DFT results

Mg$_2$GeSe$_4$ (space group I$\bar{4}$, No. 82) was studied in HSE06, where its theoretical least direct gap equals 2.60 eV and its theoretical band gap with spin-orbit coupling equals 2.47 eV. Measurements on Mg2GeSe4 (orthorhombic, Pnma) find a band gap of 2.02 eV (single crystal). K2Ni(NO3)4 (space group Cc) was studied in HSE06, where its theoretical least direct gap equals 4.93 eV. Within HSE06, CaMg2Bi2 (space group P-3m1) is found to have a theoretical least direct gap of 1.06 eV, a theoretical band gap with spin-orbit coupling of 0.45 eV, a density of 5.59 g/cm³ and an energy above competing phases of -88 meV/atom. In the lab, it shows a density of 5.8 g/cm³ (Al2CaSi2 type, direct density measurement). Within HSE06, cristobalite-type boron arsenate is found to have a theoretical least direct gap of 7.24 eV and a theoretical band gap with spin-orbit coupling of 6.85 eV.